SnSSe [P3m1]
functional: rVV10
volume: 25 Å³/atom